First-principles data

formula  symmetry  system  functional  enthalpy of formation [eV atom⁻¹]  experiment
FeAsO4  P2_1/c, monoclinic  -  r2SCAN+U  -1.52  -
Ba5Cu2Sb2Te3  R-3m, rhombohedral  -  r2SCAN  -1.45  -
LiOH·H2O  Cmc2_1, orthorhombic  -  optB86b-vdW  -1.32  LiOH(H2O) (C2/m): formation enthalpy -788 kJ/mol
B4C3  I-43d  -  r2SCAN  0.19  -
Rb2HfOF4  Pnma, orthorhombic  -  r2SCAN+rVV10  -3.58  -
KPd2O3  R-3m, rhombohedral  -  r2SCAN  -0.93  -
GdTl3  Pm-3m, cubic  -  r2SCAN  -0.30  formation enthalpy -35.22 kcal/mol (AuCu3 type, 298 K, DTA)
Tl4(CO3)Cl2  Amm2  -  r2SCAN+rVV10  -1.20  -
EuSO4  R3m, rhombohedral  -  r2SCAN+rVV10  -2.32  -
Ti6GaSn  P-6m2, hexagonal  -  PBE  -0.30  -
Nd2SiSe  I4_1/amd, tetragonal  -  r2SCAN+rVV10  -1.53  -
Tl2O3  Fdd2, orthorhombic  nonmagnetic calculation  r2SCAN  -0.70  Tl2O3 (Ia-3): formation enthalpy -390.37 kJ/mol (298 K)
Ni6Ge2P  I4/mmm  -  r2SCAN  -0.28  -
LaPS  P2_1/m, monoclinic  -  r2SCAN+rVV10  -1.92  -
Cu13Ti5Se16  Fmm2, orthorhombic  -  r2SCAN+rVV10  -0.65  -
Ba5PdPb2  Fmmm, orthorhombic  -  r2SCAN  -0.63  -
La2IrSi2  Pbam, orthorhombic  -  PBE  -0.80  -
BiAuOSe  Cmme, orthorhombic  -  HSE06+D3  -0.60  -
SrNi3Pd2Sb3  Cmcm  -  r2SCAN  -0.47  -
RbK2CrO4  I-42m, tetragonal  -  r2SCAN+U  -1.95  -
Cu5F14  P-1, triclinic  -  r2SCAN  -1.69  -
LaOsIrSi  Cmcm, orthorhombic  -  r2SCAN  -0.77  -
Cs2KP  F-43m, cubic  -  r2SCAN  -0.27  -
KLaP2S6  P2_1, monoclinic  -  r2SCAN  -1.20  -
BaTiS3  P6_3/mmc, hexagonal  -  r2SCAN  -1.93  -
ordered Cs0.5Na0.5F  Cmcm, orthorhombic  -  r2SCAN  -2.84  -
NaU2O2Br6  Immm, orthorhombic  -  r2SCAN+rVV10  -2.11  -
LiBa4HgTlF  Imm2, orthorhombic  nonmagnetic calculation  r2SCAN  -1.04  -
NaCu(CN)2  P6_3/mmc, hexagonal  -  r2SCAN  -0.06  -
AgLaO3  Pbcm, orthorhombic  -  PBE  -1.81  -
MnPdF4  Pmmm, orthorhombic  -  r2SCAN+U  -2.19  -
TlHgF2  C2/m, monoclinic  -  r2SCAN+rVV10  -1.60  -